ZrNb3Fe8 in P-4m2, (110) surface by DFT (r2SCAN) -> vacuum work function 3.97 eV
(010) W2AlCuN4 surface in Pnnm, no. 58 by DFT (r2SCAN) -> vacuum work function 4.05 eV
(100) BeCuCo surface in P4/mmm, no. 123 by DFT (PBEsol) -> vacuum work function 4.37 eV
(010) Mn8Ti5 surface in Cm, no. 8 by DFT (r2SCAN) -> vacuum work function 4.01 eV
(101) FeWB surface in Pnma, no. 62 by DFT (r2SCAN) -> vacuum work function 4.53 eV
(010) V2TiN3 surface in Immm, no. 71 by DFT (r2SCAN) -> vacuum work function 3.07 eV
molybdenum sesquioxide (Mo2O3) in R-3c, no. 167, (01-12)-oriented surface by DFT (r2SCAN) -> vacuum work function 3.94 eV
(101) L10 HgPt surface by DFT (r2SCAN) -> vacuum work function 4.91 eV
(001) BiW7Hf2 surface in P4/mmm, no. 123 by DFT (r2SCAN) -> vacuum work function 4.21 eV
(411) PdMgCa4Si2 surface in I4/mcm, no. 140 by DFT (r2SCAN) -> vacuum work function 2.92 eV
(0001) ReIn6O12 surface in R-3, no. 148 by DFT (r2SCAN) -> vacuum work function 4.68 eV
(001) Pd3Ni2 surface in I4/mmm, no. 139 by DFT (r2SCAN) -> vacuum work function 4.93 eV
(112) AlCo5Si2 surface in P4/mmm, no. 123 by DFT (r2SCAN) -> vacuum work function 4.86 eV
(01-11) Al2Co2Si surface in P-3m1, no. 164, no spin by DFT (r2SCAN) -> vacuum work function 4.58 eV
(01-12) Re2Mo2ScC4 surface in P-3m1, no. 164 by DFT (r2SCAN) -> vacuum work function 4.23 eV
(120) marcasite cobalt disulphide surface by r2SCAN+rVV10 -> vacuum work function 5.52 eV
(100) BeCoMn2 surface in P42/mnm, no. 136 by DFT (r2SCAN) -> vacuum work function 4.26 eV
Sc3Ru4Zn5 in P-3m1, (01-13) surface by DFT (r2SCAN) -> vacuum work function 3.86 eV
LiHfPtAl in F-43m, (110) surface by DFT (r2SCAN) -> vacuum work function 3.23 eV
iron trialuminide (FeAl3) in P4/mmm, no. 123, (110)-oriented surface by DFT (r2SCAN) -> vacuum work function 4.28 eV
Ti2VGa in Cmcm, (110) surface by DFT (PBEsol) -> vacuum work function 4.10 eV
(100) Au2PdV3 surface in Pmmn, no. 59 by DFT (r2SCAN) -> vacuum work function 4.23 eV
(0001) Fe3Lu surface in R-3m, no. 166 by DFT (r2SCAN) -> vacuum work function 3.09 eV
Sm2CrNiSi4 in Pmmn, (105) surface by DFT (r2SCAN) -> vacuum work function 3.96 eV
(100) Ba2Sb surface in I4/mmm, no. 139 by r2SCAN+rVV10 -> vacuum work function 2.56 eV
(103) V12Nb4SiB9 surface in P4/mcc, no. 124 by DFT (r2SCAN) -> vacuum work function 4.25 eV
(105) Co2KS2 surface in I4/mmm, no. 139 by DFT (r2SCAN) -> vacuum work function 3.15 eV
dihafnium silicide (Hf2Si) in Pnma, no. 62, (210)-oriented surface by DFT (r2SCAN) -> vacuum work function 4.09 eV
Co3CuAl4 in Im-3m, (211) surface by DFT (r2SCAN) -> vacuum work function 4.57 eV
NiGa in P6/mmm, (10-13) surface, no spin by DFT (r2SCAN) -> vacuum work function 4.55 eV
Na2ZnSn in Cmcm, (100) surface by DFT (r2SCAN) -> vacuum work function 2.58 eV
(111) Pt6VTa surface in P4/mmm, no. 123 by DFT (r2SCAN) -> vacuum work function 4.89 eV